Simulation summary

* amorphous InGaZnO4 of low density (5.24 g/cm³), Zn atom (bonded to 4 O; 2.73 Å from the defect) at interstitial H (charge +1; as a hydroxyl; nearest metals In at 2.6 Å, Zn at 2.7 Å, Zn at 2.7 Å, Zn at 2.7 Å and Ga at 3.3 Å): r2SCAN (remark: such values missed their lab check; a learned potential made the glass) ⁶⁷Zn quadrupole coupling constant (C_Q) 32.3 MHz, quadrupolar asymmetry parameter η_Q 0.29